First-principles data

According to SCAN, K3NaTe2 (potassium sodium telluride) (space group P-4m2) has a ΔE_f of -1.12 eV atom⁻¹.
According to GGA-PBEsol, ZnIn3Al6 intermetallic (space group P1) has a ΔE_f of 0.11 eV atom⁻¹.
At the GGA-PBE level, Zn3CdHg2S6 (zinc cadmium mercury sulfide) (space group P1) shows a ΔE_f of -0.54 eV atom⁻¹.
At the PW91 level, SnGeSi8C10 (space group C222) (remark: doubtful: it includes the strain energy of another functional's geometry) shows a ΔE_f of -0.05 eV atom⁻¹.
According to MACE-MPA-0 (machine-learned potential), Li3Al2GaO6 (lithium aluminum gallium oxide) (space group C2/m) has a ΔE_f of -2.40 eV atom⁻¹.
At the r²SCAN level, CdSnSiGeO7 (space group P1) (remark: doubtful: it includes the strain energy of another functional's geometry) shows a ΔE_f of -2.09 eV atom⁻¹.
At the PBE+D3(BJ) level, Si2GeN4 (space group Fd-3m) (remark: doubtful: it includes the strain energy of another functional's geometry) shows a ΔE_f of -0.86 eV atom⁻¹.
According to rSCAN, In4BP5 (space group Cm) (remark: doubtful: it includes the strain energy of another functional's geometry) has a ΔE_f of -0.21 eV atom⁻¹.
At the MACE-MPA-0 (machine-learned potential) level, NbWCr2N2 (space group P4mm) shows a ΔE_f of -0.50 eV atom⁻¹.
According to LDA, InAl2P3 (space group Imm2) (remark: doubtful: it includes the strain energy of another functional's geometry) has a ΔE_f of -0.49 eV atom⁻¹.
According to GGA-PBE, InGa2Al2Sb4As (space group Cm) has a ΔE_f of -0.19 eV atom⁻¹.
According to optB88-vdW, 3C-silicon carbide (remark: doubtful: it includes the strain energy of another functional's geometry) has a ΔE_f of -0.29 eV atom⁻¹. In experiments on it, the formation enthalpy is -0.338 eV/atom (β, cubic, 298 K).
According to GGA-PBEsol, WMoSi4 (tungsten molybdenum silicide) (space group C2/m) (remark: doubtful: it includes the strain energy of another functional's geometry) has a ΔE_f of -0.52 eV atom⁻¹.
At the MACE-MPA-0 (machine-learned potential) level, MnBi2Te4 (manganese bismuth telluride) (space group R-3m) (remark: doubtful: it includes the strain energy of another functional's geometry) shows a ΔE_f of -0.21 eV atom⁻¹.
At the r²SCAN level, KAsF6 (space group R-3) shows a ΔE_f of -2.64 eV atom⁻¹.
At the GGA-PBE level, TaNbW3 (space group I4mm) shows a ΔE_f of -0.09 eV atom⁻¹.
At the LDA level, NbWC (niobium tungsten carbide) (space group P3m1) (remark: doubtful: it includes the strain energy of another functional's geometry) shows a ΔE_f of -0.36 eV atom⁻¹.
At the GGA-PBEsol level, Pb4TeSe3 (space group Pm-3m) shows a ΔE_f of -0.48 eV atom⁻¹.
At the SevenNet-0 (machine-learned potential) level, wolframite-type scandium niobate shows a ΔE_f of -3.05 eV atom⁻¹.
According to rev-vdW-DF2, BiIn2SbTe6 (space group Cm) (remark: doubtful: it includes the strain energy of another functional's geometry) has a ΔE_f of -0.19 eV atom⁻¹.
At the GGA-PBE level, Li5Sn2 (space group R-3m) shows a ΔE_f of -0.41 eV atom⁻¹. In the lab, it shows a formation enthalpy of -282 kJ/mol (δ).
At the r2SCAN+SOC level, Al2CTe (space group R3m) (remark: doubtful: it includes the strain energy of another functional's geometry) shows a ΔE_f of -0.05 eV atom⁻¹.
According to r2SCAN+rVV10, Ge2Bi2Se5 (space group P-3m1) has a ΔE_f of -0.31 eV atom⁻¹.
At the SevenNet-0 (machine-learned potential) level, AuIn4 intermetallic (space group Ccce) shows a ΔE_f of -0.13 eV atom⁻¹.